DFT results

adsorbate-free TiN(100) versus a-Si₃N₄ with coverages of 4.3 NH₂ nm⁻² and 4.3 NH nm⁻², initial uptake of tricarbonyl(2,3-dimethylbutadiene)ruthenium after the inhibitor acetic acid (100 Pa; a layer with a one-molecule gap in each cell wherever it stays), precursor at 10 Pa / transition-state theory on optB88-vdW//r²SCAN+rVV10 (no better than guessing on published processes) (remark: r2SCAN+rVV10 missed its lab check on sticking probabilities; first steps on ideal surfaces, not a film's selectivity; one patch of a glass that a learned potential made; the limits are for a further step that takes 1 s or no time; the slab has a lower form; this approach missed its lab check on selectivity; uptake on Si3N4 is rough; uptake on TiN(100) may be too low) / lower-bound log₁₀ uptake-rate ratio, TiN(100)/Si₃N₄, at 150 °C: -2.2 / lower-bound log₁₀ uptake-rate ratio, TiN(100)/Si₃N₄, at 250 °C: -4.8 / lower-bound log₁₀ uptake-rate ratio, TiN(100)/Si₃N₄, at 350 °C: -6.3 / upper limit of log10 of the uptake rate on TiN(100) over that on Si₃N₄ at 150 °C: 10.7 / upper limit of log10 of the uptake rate on TiN(100) over that on Si₃N₄ at 250 °C: 8.2 / upper limit of log10 of the uptake rate on TiN(100) over that on Si₃N₄ at 350 °C: 6.5